First-principles data

compound, case, method, remark, result
the first transition state in the aqueous cleavage of the Ga-Sb bond of GaCl2(H2O)-SbH2 (a cluster model of GaSb) by HCl, "3 further explicit waters, etchant at 1 mol/L, its parts already together, a path on which the metal first binds the new group; at this point: Ga-Cl forms and Ga-O breaks", ωB97M-V/SMD//B3LYP-D4, -, Wiberg bond order (WBO) of the gallium–antimony bond to the leaving group 0.99; partial charge on the central Ga from IAO population analysis 0.56 e; IAO charge on the leaving Sb 0.20 e; WBI of the forming Ga–Cl bond 0.27
atom of sulfur in place of silicon at the coincidence boundary between the Si-terminated (111) face of CoSi₂ and (0001)-oriented β-Si₃N₄, "one solute atom per 0.49 nm², matched at 4:1 surface cells, rotated by 0°, Si3N4 strained by -1.2% and -1.2%", DFT-r2SCAN, "not checked against measurements; an idealized interface, with no sites tried inside the Si3N4", energy change on moving the solute from a substitutional site in bulk CoSi₂ to the most stable segregation site -0.06 eV
InGaZnO4 (R3m) with Hf on 6.25% of the Ga sites (7.7×10²⁰ cm⁻³), "crystal with Ga and Zn in separate layers, periodic array of neutral dopants, at the undoped r2SCAN lattice, no spin-orbit coupling", LAK on r2SCAN geometries, not checked against measurements, band velocity at E_F normalised to the undoped value after correction for band folding by the dopant array 0.98; unfolded spectral weight at the Fermi level 99 %; Hf-projected weight of the band at E_F 0.6 %; percentage contribution of the replaced atom to the undoped band at the Fermi level 1.0 %
bare MgO(100), "reaction Mg* + Htfac(g) → Mg(tfac)* + H* (on O) (tfac = trifluoroacetylacetonate) at a top Mg atom (originally bonded to 5 O), 1.41 nm² cell", RPBE//r2SCAN+rVV10, not checked against measurements, ligand uptake energy (negative = exothermic) -0.05 eV
the gas-phase dissociative electron attachment e⁻ + ZnMe2(NCMe) → ZnMe(NCMe) + CH3⁻, NCMe: acetonitrile, ωB97M-V//ωB97X-D3(BJ), not checked against measurements, minimum energy thermochemically required for the reaction at 0 K 3.12 eV
pseudomorphic Ta on bare cubic TaN(100), -, r2SCAN+rVV10, -, pseudomorphic strain of the layer relative to its own body-centred cubic (100) plane (positive when stretched) -5.8 %
gaseous Rh(EtCp)2, name: bis(ethylcyclopentadienyl)rhodium, PBE0-D3(BJ)//ωB97X-D3(BJ), not checked against measurements, VIE 4.72 eV; ionization energy (adiabatic) 4.48 eV
"Y,Ti-codoped t-Hf₀.₅Zr₀.₅O₂ (P42/nmc) with 12.5% Y and 6.25% Ti on the cation sublattice and 3.12% of O sites vacant for charge compensation", "stress-free, one quasi-random Hf13Zr13Y4Ti2O62 cell", HSE06 on r2SCAN+rVV10 geometries, "not checked against measurements; the tetragonal cell is distorted, and is tetragonal only on average", "highest occupied state relative to that of the ferroelectric Pca2_1 phase (anion alignment) -0.14 eV; anion-aligned conduction band edge, with the polar Pca21 phase's conduction band edge as zero 0.37 eV"
gaseous BMe(NH3), name: ammine(methyl)boron, ωB97X-D3(BJ), -, interatomic distance d(B-C) 1.582 angstrom; interatomic distance d(B-N) 1.693 angstrom; angle subtended at B by C and N 102 degrees
unsupported 10-cation-layer (101) slab cleaved from ferroelectric o-HfO₂ (Pca21), "polar axis c, bare", r2SCAN+rVV10, not checked against measurements; includes the effect of the field from its faces' net charge; it may have no barrier to the lower form; only metastable, "excess stress per surface in the direction of the 5.01 Å cell edge (positive values tensile) -2.34 N/m; surface excess stress per side of the slab, at right angles to the 5.01 Å cell axis (negative if compressive) 4.15 N/m; magnitude of the excess shear stress per face along the 5.01 Å cell edge 0.08 N/m"
gas-phase dissociative ionization e⁻ + ZrCl2(OEt) → ZrCl(OEt) + Cl⁺ + 2 e⁻, -, B2GP-PLYP-D3(BJ)//ωB97X-D3(BJ), not checked against measurements; a ground state's spin is unsure, minimum energy thermochemically required for the reaction at 0 K 18.31 eV
nitrided SiO2 on Si0.75Ge0.25(110) strained to Si, mean line of the regular O atoms inside the amorphous SiO2 in a stack, PBEsol on HSE06 geometries, one small model of the interface, σ(ΔE_B) over atoms for O 1s (initial state) 0.14 eV